Relaxed structures from a DFT study of a Mo vacancy near the interface of amorphous HfO2 on monolayer MoS2

They can include metastable forms and reference structures, such as a clean host or a free molecule. Learned potentials proposed many of the starting structures, and made any amorphous part.

A periodic cell (H8Hf46Mo15O96S32, charge +2), relaxed in r2SCAN+rVV10:
197
Lattice="12.6898 0 0 0 10.9897 0 0 0 19.6023" pbc="T T T"
S 9.774 4.061 1.547
S 11.378 6.808 1.528
S 3.409 9.406 1.508
S 9.772 9.58 1.548
S 8.175 1.335 1.571
S 11.386 1.322 1.595
S 0.293 4.04 1.619
S 6.541 4.052 1.636
S 1.858 6.738 1.612
S 8.136 6.826 1.56
S 0.305 9.615 1.571
S 6.535 9.585 1.618
S 5.008 1.291 1.71
S 3.422 3.989 1.74
S 4.966 6.789 1.672
S 1.971 1.266 1.972
Mo 9.764 0.407 3.111
Mo 8.194 3.171 3.124
Mo 11.35 3.162 3.138
Mo 0.237 5.889 3.147
Mo 9.759 5.915 3.08
Mo 1.887 8.629 3.092
Mo 11.378 8.649 3.083
Mo 8.168 8.659 3.116
Mo 0.212 0.419 3.228
Mo 6.594 0.453 3.157
Mo 3.416 5.868 3.236
Mo 6.599 5.909 3.167
Mo 4.963 8.628 3.195
Mo 5.048 3.121 3.306
Mo 1.793 3.172 3.302
S 11.315 6.828 4.631
S 9.787 9.541 4.634
S 11.283 1.344 4.696
S 8.213 1.353 4.687
S 6.679 4.114 4.742
S 9.766 4.109 4.673
S 1.802 6.835 4.72
S 8.206 6.842 4.68
S 0.265 9.539 4.683
S 3.429 9.553 4.666
S 6.589 9.583 4.708
S 5.126 1.396 4.84
S 0.169 4.101 4.752
S 5.028 6.803 4.755
S 1.872 1.298 4.886
S 3.42 4.066 4.855
O 1.647 1.528 6.419
H 8.842 10.019 6.704
H 8.831 3.449 7.141
H 11.004 7.479 7.092
O 11.658 10.679 7.185
O 11.737 2.619 7.314
O 8.917 10.743 7.335
H 6.2 5.478 7.394
O 11.917 7.566 7.392
Hf 10.457 1.189 7.511
O 1.339 4.831 7.544
O 6.625 6.351 7.499
O 3.418 6.672 7.577
O 5.231 3.988 7.737
O 4.117 9.914 7.814
O 8.735 2.842 7.895
O 1.719 9.883 7.922
Hf 3.443 4.754 8.135
O 5.011 1.177 8.191
Hf 2.92 0.665 8.28
Hf 0.686 2.985 8.326
O 10.94 5 8.415
Hf 12.485 9.376 8.357
O 2.77 2.791 8.468
O 7.381 8.985 8.507
Hf 6.453 2.659 8.619
Hf 12.65 5.941 8.563
Hf 3.066 8.315 8.555
Hf 5.826 10.285 8.783
O 1.104 7.63 9.021
O 7.337 0.72 9.218
O 0.854 1.198 9.204
Hf 7.042 7.039 9.255
O 10.299 0.721 9.41
O 8.973 6.442 9.429
O 10.546 8.854 9.413
Hf 8.934 10.045 9.411
O 5.085 8.051 9.495
Hf 9.457 4.416 9.636
O 7.322 4.462 9.557
O 0.583 4.225 9.927
O 3.543 5.266 10.112
O 2.992 0.228 10.23
O 0.238 9.803 10.309
O 5.783 2.578 10.485
O 12.106 6.549 10.488
O 11.026 3.197 10.554
O 2.862 8.294 10.679
O 5.605 10.6 10.714
O 8.294 8.537 10.857
O 8.428 2.692 10.961
Hf 10.071 7.362 10.951
Hf 0.981 0.57 11.12
O 6.273 6.23 11.075
Hf 4.394 6.972 11.207
Hf 0.694 8.051 11.165
Hf 10.161 1.587 11.297
O 8.718 10.953 11.295
Hf 6.942 1.083 11.384
O 10.134 5.343 11.384
Hf 6.681 4.181 11.556
Hf 12.074 4.675 11.648
Hf 2.793 4.022 11.651
Hf 3.872 10.221 11.807
O 1.712 2.331 12.043
O 1.379 5.408 12.013
O 11.492 8.316 12.12
O 11.917 0.814 12.182
O 4.752 4.199 12.357
O 5.007 8.585 12.403
O 1.883 10.268 12.404
Hf 8.125 9.321 12.757
O 4.374 0.642 13.006
O 6.741 2.435 13
O 8.047 4.707 13.012
O 9.159 7.415 12.988
O 1.383 7.908 13
O 3.603 6.513 13.069
O 6.943 10.874 13.121
O 9.667 1.721 13.271
O 12.188 3.582 13.361
O 9.811 9.867 13.524
O 12.055 6.17 13.635
O 2.651 4.038 13.72
Hf 1.639 6.116 14.01
Hf 11.031 0.392 14.137
Hf 10.927 7.971 14.072
Hf 1.182 2.591 14.169
O 5.887 5.973 14.189
Hf 8.404 3.044 14.27
Hf 4.87 7.751 14.28
O 7.027 8.337 14.346
Hf 5.753 0.912 14.418
Hf 7.923 6.316 14.383
Hf 1.469 9.491 14.351
Hf 4.536 4.492 14.496
O 12.124 9.63 14.528
O 1.591 0.568 14.641
O 3.424 9.129 14.79
O 4.651 2.511 15.14
O 9.86 6.191 15.131
Hf 11.431 4.806 15.176
O 0.803 4.589 15.326
O 12.319 1.778 15.354
O 10.056 3.29 15.448
O 1.212 7.583 15.354
O 7.386 1.803 15.502
O 7.667 4.554 15.495
O 3.314 5.891 15.452
O 5.572 10.353 15.662
O 10.051 0.572 15.815
O 9.808 8.739 15.87
O 2.119 2.617 16.106
O 5.106 7.842 16.309
O 11.855 6.589 16.387
O 7.72 6.968 16.461
O 5.152 4.53 16.599
Hf 6.936 8.926 16.563
O 1.519 9.703 16.614
Hf 1.146 0.738 16.719
Hf 3.767 9.535 16.818
Hf 11.091 2.11 17.049
Hf 4.101 2.467 17.109
Hf 10.04 7.142 17.106
O 7.95 10.546 17.142
O 11.694 4.114 17.163
Hf 0.688 7.767 17.236
O 3.211 0.553 17.292
Hf 1.085 4.009 17.304
Hf 7.081 5.098 17.321
O 11.946 0.141 17.402
Hf 3.664 6.018 17.439
Hf 10.13 10.208 17.366
Hf 7.622 1.571 17.474
O 1.482 5.959 17.837
O 2.933 7.939 17.773
O 5.686 1.609 17.916
O 11.485 8.489 17.935
O 0.414 2.231 18.022
O 3.11 4.029 18.049
O 7.727 3.457 18.11
O 5.524 9.416 18.137
O 9.623 1.28 18.206
O 9.043 5.686 18.223
O 8.837 8.545 18.267
O 5.543 6.15 18.485
H 9.426 4.889 18.609
H 5.724 10.252 18.584
H 5.698 7.002 18.914
H 8.728 8.336 19.201

A periodic cell (H8Hf46Mo15O96S32, charge +3, net moment 1 μB), relaxed in r2SCAN+rVV10:
197
Lattice="12.6898 0 0 0 10.9897 0 0 0 19.6023" pbc="T T T"
S 7.866 1.452 1.524
S 11.04 1.479 1.493
S 6.301 4.204 1.538
S 9.46 4.184 1.527
S 12.64 4.213 1.5
S 1.563 6.885 1.52
S 11.073 6.936 1.469
S 7.879 6.956 1.514
S 3.14 9.587 1.55
S 0.008 9.717 1.456
S 9.486 9.718 1.509
S 1.492 1.518 1.555
S 3.148 4.197 1.572
S 4.717 6.967 1.611
S 6.279 9.715 1.605
S 4.371 1.24 2.271
Mo 12.608 0.56 3.041
Mo 9.479 6.044 3.047
Mo 1.588 8.732 3.019
Mo 11.108 8.78 3.011
Mo 9.484 0.554 3.07
Mo 1.501 3.331 3.105
Mo 7.87 3.27 3.094
Mo 11.066 3.292 3.076
Mo 3.134 6.016 3.135
Mo 6.346 6.033 3.113
Mo 12.641 6.032 3.068
Mo 7.9 8.773 3.089
Mo 6.453 0.495 3.176
Mo 4.764 3.437 3.165
Mo 4.709 8.735 3.213
S 4.53 1.36 4.342
S 1.564 1.409 4.498
S 11.055 1.464 4.632
S 9.483 4.221 4.623
S 11.055 6.967 4.583
S 0.007 9.696 4.564
S 9.543 9.67 4.573
S 7.957 1.476 4.703
S 3.123 4.21 4.721
S 6.361 4.231 4.713
S 12.616 4.224 4.656
S 4.761 6.887 4.707
S 1.528 6.955 4.653
S 7.938 6.955 4.652
S 3.158 9.597 4.664
S 6.369 9.681 4.734
H 9.1 10.124 6.685
O 2.353 1.972 7.13
H 11.059 7.433 7.141
H 8.946 3.439 7.232
O 11.839 10.724 7.238
O 9.08 10.832 7.34
H 6.259 5.409 7.436
O 11.99 7.498 7.386
O 11.869 2.767 7.471
O 6.685 6.281 7.531
Hf 10.649 1.228 7.618
O 1.547 4.772 7.581
O 3.59 6.61 7.578
O 5.265 3.857 7.754
O 4.236 9.784 7.783
O 1.826 9.754 7.923
O 8.848 2.8 7.959
O 5.09 1.075 8.205
Hf 3.011 0.484 8.284
Hf 0.98 2.851 8.34
Hf 3.555 4.733 8.267
O 10.83 4.982 8.279
Hf 12.567 9.306 8.376
Hf 0.094 5.84 8.546
O 7.508 8.948 8.456
Hf 3.2 8.207 8.595
Hf 6.5 2.554 8.664
Hf 5.915 10.181 8.817
O 1.232 7.478 9.005
O 7.42 0.653 9.232
O 0.93 1.097 9.26
O 9.125 6.355 9.348
Hf 7.159 7.007 9.264
O 10.631 8.836 9.374
Hf 9.02 10.034 9.401
O 10.415 0.679 9.469
O 2.845 3.184 9.527
O 5.244 8.053 9.526
O 7.369 4.416 9.593
Hf 9.441 4.302 9.736
O 0.422 4.262 9.819
O 3.676 5.498 10.149
O 3.077 0.165 10.283
O 0.364 9.686 10.314
O 12.122 6.53 10.41
O 5.857 2.511 10.519
O 11.032 3.153 10.595
O 2.982 8.266 10.709
O 5.707 10.544 10.746
O 8.382 8.479 10.816
Hf 10.166 7.332 10.937
O 8.49 2.643 10.982
O 6.432 6.223 11.106
Hf 1.081 0.503 11.171
Hf 0.803 7.929 11.156
Hf 4.546 6.971 11.283
O 8.79 10.897 11.304
Hf 7.011 1.027 11.427
Hf 10.245 1.519 11.36
O 10.179 5.319 11.394
Hf 2.897 3.943 11.456
Hf 6.735 4.14 11.596
Hf 12.126 4.648 11.647
Hf 3.958 10.186 11.841
O 1.451 5.356 11.921
O 1.717 2.276 12.062
O 11.574 8.244 12.111
O 11.978 0.719 12.209
O 4.808 4.201 12.301
O 5.142 8.593 12.472
O 1.987 10.211 12.454
Hf 8.194 9.259 12.755
O 4.482 0.63 13.011
O 6.799 2.4 13.031
O 8.125 4.645 13.032
O 9.219 7.365 12.977
O 1.44 7.848 13.002
O 3.687 6.521 13.11
O 7.056 10.838 13.17
O 9.728 1.653 13.313
O 12.234 3.53 13.352
O 9.885 9.799 13.523
O 12.123 6.101 13.592
O 2.719 3.984 13.673
Hf 1.729 6.037 13.965
Hf 1.257 2.558 14.139
Hf 10.996 7.903 14.065
Hf 11.114 0.316 14.165
O 5.951 5.919 14.188
Hf 8.468 2.992 14.302
Hf 4.957 7.72 14.322
Hf 5.831 0.861 14.446
Hf 7.985 6.262 14.388
O 7.117 8.29 14.376
Hf 1.544 9.423 14.364
Hf 4.576 4.431 14.467
O 12.191 9.548 14.556
O 1.639 0.51 14.655
O 3.502 9.091 14.822
Hf 11.503 4.75 15.149
O 9.925 6.136 15.117
O 4.726 2.466 15.151
O 0.87 4.535 15.303
O 1.331 7.502 15.348
O 12.381 1.732 15.362
O 7.446 1.763 15.547
O 10.123 3.243 15.466
O 7.739 4.505 15.518
O 3.371 5.799 15.461
O 5.65 10.293 15.686
O 10.112 0.513 15.833
O 9.845 8.695 15.883
O 2.195 2.565 16.109
O 11.921 6.572 16.323
O 5.183 7.778 16.35
O 7.785 6.911 16.471
O 5.216 4.48 16.614
Hf 7.026 8.879 16.578
O 1.579 9.647 16.625
Hf 1.21 0.69 16.715
Hf 3.836 9.487 16.841
Hf 11.155 2.073 17.047
Hf 4.164 2.425 17.112
Hf 10.105 7.084 17.091
O 11.767 4.083 17.152
Hf 0.759 7.713 17.21
O 8.011 10.51 17.203
O 3.273 0.502 17.309
Hf 1.156 3.965 17.28
Hf 7.128 5.056 17.329
O 12.005 0.101 17.428
Hf 3.733 5.966 17.433
Hf 10.193 10.156 17.372
Hf 7.672 1.536 17.515
O 1.546 5.907 17.834
O 3.004 7.89 17.8
O 11.548 8.423 17.935
O 5.73 1.556 17.983
O 0.479 2.198 18.033
O 3.174 3.975 18.063
O 9.677 1.271 18.221
O 7.75 3.426 18.17
O 9.11 5.643 18.236
O 5.598 9.383 18.159
O 8.896 8.477 18.264
O 5.597 6.111 18.53
H 5.8 10.257 18.528
H 9.492 4.822 18.57
H 5.749 7.01 18.852
H 8.755 8.224 19.181

A periodic cell (H8Hf46Mo15O96S32, charge +3, net moment 1 μB), relaxed in r2SCAN+rVV10:
197
Lattice="12.6898 0 0 0 10.9897 0 0 0 19.6023" pbc="T T T"
S 11.172 1.249 1.429
S 0.132 4.066 1.438
S 7.994 1.259 1.517
S 9.61 4.012 1.483
S 1.734 6.755 1.549
S 7.999 6.758 1.532
S 11.221 6.771 1.474
S 0.159 9.509 1.461
S 9.636 9.514 1.519
S 3.306 4.017 1.556
S 6.419 4.025 1.558
S 4.849 6.766 1.627
S 6.427 9.51 1.581
S 1.76 1.244 1.689
S 4.775 1.219 1.778
S 3.312 9.584 1.757
Mo 0.047 0.399 2.943
Mo 1.63 3.134 2.986
Mo 11.235 3.095 3.009
Mo 9.631 5.851 3.037
Mo 11.252 8.599 3.038
Mo 6.47 0.346 3.136
Mo 9.623 0.36 3.058
Mo 4.883 3.081 3.136
Mo 8.033 3.098 3.066
Mo 6.454 5.845 3.143
Mo 0.101 5.851 3.066
Mo 1.729 8.578 3.083
Mo 8.049 8.588 3.096
Mo 3.276 5.834 3.159
Mo 4.894 8.559 3.173
S 8.077 1.29 4.646
S 11.245 1.298 4.577
S 0.099 3.978 4.593
S 9.659 4.012 4.589
S 11.204 6.766 4.59
S 9.678 9.498 4.593
S 0.153 9.62 4.575
S 3.193 3.92 4.657
S 6.481 4 4.682
S 4.88 6.717 4.735
S 1.658 6.763 4.673
S 8.086 6.754 4.65
S 6.508 9.491 4.699
S 3.312 9.294 4.924
S 3.151 0.385 4.997
S 5.031 1.296 4.956
H 9.073 10.128 6.689
O 2.31 2.073 7.17
H 8.895 3.476 7.228
H 11.001 7.502 7.16
O 11.798 10.763 7.227
O 9.045 10.849 7.329
H 6.209 5.47 7.431
O 11.937 7.561 7.387
O 11.809 2.805 7.464
O 6.645 6.336 7.528
Hf 10.598 1.262 7.61
O 1.49 4.833 7.582
O 3.546 6.658 7.596
O 5.212 3.912 7.767
O 4.2 9.836 7.797
O 1.787 9.811 7.915
O 8.795 2.839 7.955
O 5.034 1.129 8.248
Hf 2.963 0.555 8.285
Hf 0.916 2.909 8.348
Hf 3.498 4.776 8.282
O 10.783 5.037 8.276
Hf 12.53 9.362 8.382
Hf 0.043 5.903 8.549
O 7.461 8.996 8.465
Hf 3.158 8.261 8.605
Hf 6.45 2.607 8.666
Hf 5.87 10.232 8.837
O 1.185 7.541 9.005
O 7.381 0.702 9.23
O 0.881 1.15 9.263
Hf 7.116 7.053 9.267
O 9.084 6.409 9.35
O 10.59 8.888 9.38
Hf 8.976 10.079 9.404
O 10.373 0.729 9.462
O 5.202 8.105 9.538
O 2.784 3.249 9.556
O 7.329 4.472 9.595
Hf 9.401 4.353 9.736
O 0.366 4.329 9.819
O 3.639 5.551 10.161
O 3.032 0.216 10.286
O 0.323 9.743 10.32
O 12.079 6.59 10.417
O 5.821 2.566 10.527
O 10.993 3.204 10.597
O 2.938 8.318 10.716
O 8.34 8.531 10.823
O 5.67 10.6 10.763
Hf 10.124 7.385 10.943
O 8.453 2.696 10.982
O 6.392 6.275 11.114
Hf 1.043 0.56 11.175
Hf 0.76 7.988 11.164
Hf 4.506 7.026 11.29
O 8.754 10.949 11.306
Hf 6.978 1.083 11.431
Hf 10.208 1.569 11.359
O 10.136 5.37 11.394
Hf 2.86 4.001 11.471
Hf 6.696 4.195 11.6
Hf 12.084 4.704 11.653
Hf 3.914 10.243 11.849
O 1.408 5.408 11.928
O 1.677 2.329 12.074
O 11.531 8.301 12.119
O 11.938 0.77 12.211
O 4.773 4.254 12.315
O 5.098 8.649 12.48
O 1.943 10.264 12.46
Hf 8.154 9.313 12.761
O 4.435 0.682 13.025
O 6.761 2.452 13.035
O 8.085 4.699 13.034
O 9.178 7.418 12.983
O 1.394 7.902 13.009
O 3.644 6.577 13.117
O 7.018 10.894 13.175
O 9.69 1.707 13.312
O 12.193 3.584 13.357
O 9.845 9.852 13.529
O 12.079 6.154 13.591
O 2.68 4.039 13.686
Hf 1.69 6.093 13.972
Hf 1.218 2.612 14.145
Hf 10.956 7.955 14.073
Hf 11.075 0.37 14.167
O 5.908 5.976 14.196
Hf 8.429 3.044 14.302
Hf 4.916 7.777 14.329
Hf 7.943 6.315 14.388
O 7.076 8.345 14.38
Hf 1.504 9.478 14.371
Hf 5.791 0.913 14.452
Hf 4.538 4.484 14.476
O 12.149 9.601 14.567
O 1.599 0.564 14.662
O 3.461 9.148 14.829
Hf 11.461 4.805 15.149
O 9.88 6.184 15.12
O 4.687 2.519 15.161
O 0.828 4.592 15.308
O 12.341 1.786 15.364
O 1.299 7.557 15.356
O 7.41 1.815 15.548
O 10.083 3.296 15.467
O 7.694 4.554 15.516
O 3.332 5.856 15.468
O 5.613 10.347 15.691
O 10.072 0.569 15.835
O 9.791 8.749 15.886
O 2.155 2.621 16.116
O 11.874 6.647 16.306
O 5.144 7.837 16.358
O 7.744 6.959 16.471
O 5.175 4.531 16.624
Hf 6.99 8.933 16.584
O 1.539 9.702 16.634
Hf 1.17 0.745 16.721
Hf 3.796 9.544 16.848
Hf 11.117 2.129 17.048
Hf 4.122 2.482 17.12
Hf 10.055 7.136 17.09
O 11.722 4.147 17.155
Hf 0.711 7.772 17.213
O 7.975 10.566 17.205
O 3.234 0.558 17.314
Hf 1.112 4.021 17.284
Hf 7.09 5.105 17.328
O 11.966 0.15 17.43
Hf 3.69 6.024 17.437
Hf 10.151 10.209 17.37
Hf 7.639 1.591 17.516
O 1.494 5.969 17.835
O 2.969 7.949 17.819
O 11.49 8.474 17.943
O 5.697 1.616 17.978
O 0.431 2.253 18.031
O 3.127 4.04 18.066
O 9.646 1.323 18.227
O 7.724 3.478 18.168
O 9.075 5.69 18.237
O 5.556 9.446 18.167
O 8.827 8.525 18.258
O 5.567 6.177 18.518
H 5.757 10.321 18.535
H 9.457 4.866 18.562
H 5.719 7.086 18.814
H 8.69 8.28 19.178

A periodic cell (H8Hf46Mo15O96S32, charge +3, net moment 1 μB), relaxed in r2SCAN+rVV10:
197
Lattice="12.6898 0 0 0 10.9897 0 0 0 19.6023" pbc="T T T"
S 8.016 1.548 1.545
S 7.978 7.019 1.532
S 11.193 7 1.507
S 3.215 9.639 1.525
S 0.102 9.818 1.51
S 9.586 9.796 1.52
S 11.191 1.539 1.569
S 6.391 4.246 1.597
S 9.618 4.25 1.564
S 0.104 4.253 1.602
S 1.668 6.931 1.582
S 4.799 7.007 1.617
S 6.364 9.793 1.585
S 4.864 1.503 1.677
S 3.252 4.228 1.694
S 1.952 1.4 2.242
Mo 1.695 8.811 3.037
Mo 11.2 8.846 3.047
Mo 9.582 0.621 3.103
Mo 6.446 0.659 3.118
Mo 8.021 3.367 3.119
Mo 0.05 6.106 3.138
Mo 6.427 6.117 3.125
Mo 9.59 6.116 3.073
Mo 7.992 8.862 3.082
Mo 12.635 0.569 3.184
Mo 11.204 3.35 3.154
Mo 3.26 6.087 3.206
Mo 4.811 8.815 3.176
Mo 4.897 3.362 3.277
Mo 1.628 3.504 3.275
S 1.869 1.395 4.408
S 11.133 7.048 4.624
S 0.078 9.73 4.649
S 3.28 9.731 4.639
S 9.605 9.735 4.593
S 8.02 1.547 4.69
S 11.112 1.525 4.719
S 6.51 4.339 4.721
S 9.594 4.308 4.67
S 4.876 7.004 4.734
S 1.648 7.059 4.702
S 8.024 7.051 4.654
S 6.423 9.79 4.681
S 4.93 1.618 4.769
S 0.009 4.332 4.771
S 3.262 4.297 4.833
H 9.052 10.115 6.694
O 2.2 1.839 7.008
H 8.922 3.412 7.236
H 10.995 7.395 7.209
O 11.795 10.7 7.239
H 6.248 5.387 7.428
O 11.937 7.462 7.412
O 9.042 10.818 7.353
O 11.82 2.762 7.484
O 6.659 6.264 7.529
Hf 10.608 1.21 7.638
O 1.522 4.739 7.559
O 3.558 6.603 7.554
O 5.239 3.841 7.738
O 4.197 9.763 7.778
O 1.786 9.719 7.913
O 8.825 2.775 7.964
O 5.036 1.058 8.22
Hf 3.534 4.728 8.239
Hf 2.969 0.456 8.256
Hf 0.953 2.816 8.303
O 10.8 4.958 8.282
Hf 12.528 9.277 8.376
Hf 0.068 5.804 8.548
O 7.47 8.931 8.457
Hf 3.165 8.185 8.593
Hf 6.459 2.53 8.658
Hf 5.875 10.166 8.812
O 1.202 7.444 8.998
O 7.381 0.636 9.229
O 0.897 1.078 9.251
Hf 7.124 6.994 9.263
O 9.088 6.329 9.352
O 10.593 8.811 9.375
Hf 8.984 10.009 9.408
O 10.389 0.645 9.481
O 2.825 3.136 9.457
O 5.204 8.028 9.522
O 7.335 4.383 9.588
Hf 9.407 4.277 9.738
O 0.407 4.224 9.811
O 3.634 5.469 10.125
O 3.035 0.119 10.261
O 0.329 9.655 10.307
O 12.09 6.496 10.405
O 5.82 2.489 10.516
O 11.001 3.126 10.588
O 2.945 8.23 10.708
O 5.676 10.52 10.741
O 8.349 8.454 10.818
Hf 10.133 7.303 10.94
O 8.459 2.619 10.986
O 6.396 6.199 11.095
Hf 1.046 0.471 11.159
Hf 0.77 7.897 11.152
Hf 4.506 6.935 11.281
O 8.755 10.876 11.305
Hf 6.974 1.006 11.426
Hf 10.214 1.497 11.366
Hf 2.856 3.906 11.421
O 10.15 5.29 11.394
Hf 6.698 4.119 11.589
Hf 12.099 4.618 11.639
Hf 3.925 10.159 11.829
O 1.427 5.33 11.904
O 1.689 2.247 12.038
O 11.545 8.215 12.108
O 11.949 0.692 12.207
O 4.763 4.195 12.273
O 1.956 10.185 12.446
O 5.111 8.565 12.456
Hf 8.168 9.239 12.756
O 4.459 0.601 12.998
O 6.76 2.384 13.027
O 8.09 4.626 13.023
O 9.192 7.341 12.975
O 1.407 7.82 12.995
O 3.657 6.504 13.118
O 7.028 10.817 13.168
O 9.701 1.627 13.316
O 12.208 3.499 13.339
O 9.861 9.773 13.522
O 2.69 3.955 13.646
O 12.095 6.069 13.578
Hf 1.702 6.007 13.957
Hf 1.233 2.531 14.127
Hf 10.973 7.873 14.068
Hf 11.09 0.289 14.167
O 5.919 5.895 14.18
Hf 8.439 2.972 14.293
Hf 4.937 7.705 14.313
Hf 5.8 0.836 14.443
Hf 7.956 6.238 14.384
O 7.09 8.266 14.369
Hf 1.521 9.396 14.356
Hf 4.543 4.407 14.454
O 1.614 0.486 14.644
O 12.167 9.519 14.555
O 3.481 9.074 14.81
O 4.698 2.445 15.14
Hf 11.475 4.724 15.14
O 9.895 6.107 15.113
O 0.842 4.505 15.289
O 1.323 7.475 15.339
O 12.358 1.71 15.354
O 7.426 1.732 15.529
O 10.095 3.219 15.461
O 7.71 4.482 15.512
O 3.331 5.745 15.463
O 5.628 10.263 15.678
O 10.09 0.49 15.834
O 9.821 8.67 15.884
O 2.176 2.544 16.095
O 11.894 6.567 16.288
O 5.153 7.751 16.34
O 7.76 6.89 16.472
O 5.192 4.452 16.612
Hf 7.001 8.857 16.575
O 1.561 9.623 16.616
Hf 1.192 0.668 16.705
Hf 3.811 9.461 16.834
Hf 11.138 2.05 17.044
Hf 4.144 2.407 17.107
O 11.743 4.069 17.144
Hf 10.082 7.061 17.087
Hf 0.738 7.689 17.2
O 7.993 10.481 17.199
O 3.253 0.479 17.3
Hf 1.134 3.94 17.269
Hf 7.104 5.03 17.327
O 11.991 0.073 17.417
Hf 3.707 5.936 17.43
Hf 10.177 10.132 17.376
Hf 7.665 1.512 17.498
O 1.513 5.884 17.829
O 2.981 7.864 17.796
O 5.723 1.531 17.938
O 11.535 8.393 17.933
O 0.458 2.175 18.018
O 3.147 3.951 18.066
O 9.671 1.237 18.223
O 7.745 3.4 18.152
O 9.085 5.626 18.24
O 5.575 9.345 18.155
O 8.893 8.46 18.276
O 5.571 6.087 18.524
H 5.781 10.206 18.549
H 9.464 4.802 18.57
H 5.723 6.991 18.834
H 8.756 8.192 19.19
